With r2SCAN+rVV10, we obtain for a full inhibitor layer of CF3COOH (bound by CF3COOH + OH* → C2O2F3* + H2O) on amorphous SiO2 with 4.1 OH per 100 Å² of surface (A = 1.45 nm², θ = 3.4 molecules nm⁻²) (remark: one patch of a glass that a learned potential made; the slab has a lower form) a diameter of the widest opening once the most weakly held molecule is removed of 4.5 Å, a fraction of the surface covered by the molecules' van der Waals spheres of 0.70, a diameter of the widest opening of 3.2 Å and a mean height of the molecules' top atoms above the surface of 2.2 Å.

With HSE06, we obtain for the V(Zn)–V(O) center in monoclinic InGaZnO4 [P2/m] (chemically ordered cations, lowest-energy relaxed structure in each charge state) (remark: not checked against measurements) a relaxation volume (charge 0) of 0.1 Å³, a slope of the formation energy with tensile biaxial strain in the (001) plane (charge 0) of -117 meV/% and a slope of the formation energy with tensile strain under uniaxial stress along [100] (charge 0) of -77 meV/%.

Calculations on H2S adsorbed on bare Si(100), with buckled dimers (p(2×2)) (coverage 0.85 per nm², reacted: split into SH (on Si) and H (on Si), 1 S-H bond opened) with ωB97M-V//r2SCAN+rVV10 (remark: the same calculation in r2SCAN+rVV10 missed its lab check; other products may be lower) yield a reactive adsorption energy from the gas (negative if exothermic) of -2.27 eV.